Calculated properties

CuPt-ordered InP₀.₅As₀.₅ (R3m, #160), -0.5% uniaxial strain along [0001] by GFN1-xTB (tight binding) (remark: without LO-TO splitting) => highest zone-center phonon 327 cm-1
Ag₂PbSnS₄ (C2/m, #12) by GGA-PBE => formation energy -0.25 eV/atom
WMoSiN (Pmm2, #25) by LDA => density of states within about 0.2 eV of the Fermi level 0.425 states/eV per atom, mean Fermi velocity 3.670 10⁵ m/s
Nb4VC5 (R-3m), at 4 GPa by PET-MAD-S 1.6 (machine-learned potential) => volume 10.7 Å³/atom
NbWCN (Pmn2₁, #31) by GGA-PBE => density of states within about 0.2 eV of the Fermi level 0.129 states/eV per atom
ordered Al₀.₅Ga₀.₅P₀.₂₅As₀.₇₅ (R3m, #160) by GGA-PBEsol => formation energy -0.40 eV/atom
ZnPdO₂ (Pmna, #53), -1% biaxial strain in the (010) plane by GGA-PBE => electron effective mass 0.53 m_e
Cr21Fe2C6 (Fm-3m) by GGA-PBE => formation energy -0.06 eV/atom
BaSrZr2O6 (Amm2) by GGA-PBEsol => lowest optical phonon at the zone centre (negative if imaginary) -30.61 cm⁻¹
Ba₃Sn₂ (P4₃2₁2, #96), -1% uniaxial strain along [001] by HSE06@PBE => calculated smallest direct gap 0.999 eV
tetrataenite (NiFe), -4.5% biaxial strain in the (001) plane by EAM (force field) => energy relative to the unstrained cell 32.51 meV/atom, mean in-plane stress, positive in tension -12.83 GPa
ZrNbN₂ (P6̄m2, #187), +3% biaxial strain in the (0001) plane, other dimensions held by GGA-PBE => mean distance to the nearest neighbour 2.279 Å, shortest distance from Nb to its first shell of neighbours 2.262 Å, longest distance from Nb to its first shell of neighbours 2.262 Å
Fe₂Co₃Ni₃ (P4mm, #99) by EAM (force field) => bulk modulus 160 GPa
ordered Ge₀.₇₅Si₀.₂₅ (C2/m, #12), +1% uniaxial strain along [001] by LDA => lattice constant a 13.02 Å, lattice constant b 3.923 Å, lattice constant c 6.874 Å, density 4.726 g/cm³, mean distance to the nearest neighbour 2.396 Å, shortest distance from Si to its first shell of neighbours 2.371 Å
Co₂CuAl₃ (C2/m, #12) by GGA-PBEsol => magnetic moment 0.17 μB/atom
Pb₂Si₃C₃Sn₂ (R3m, #160) by rev-vdW-DF2 => formation energy 0.36 eV/atom